DFT-r2SCAN predicts that Co at the (20-21)[1-210] symmetric tilt grain boundary in hcp Ru (substituting on the most open Ru site, one solute atom per 0.72 nm²) (remark: this method missed its lab check) has an impurity segregation energy with respect to the substitutional position in bulk Ru (negative = attractive) of -0.19 eV.
DFT-r2SCAN predicts that Ta at the coincidence interface of Ru(0001) with β-Si3N4(0001) (substituting at the Ru site of greatest compression, areal density one solute per 1.58 nm², 25:3 cell matching, rotation angle 30°, Si3N4 in-plane strains of 2.6% and 2.6%) (remark: not checked against measurements; an idealized interface, with no sites tried inside the Si3N4) has an impurity segregation energy with respect to the substitutional position in bulk Ru (negative = attractive) of -0.60 eV.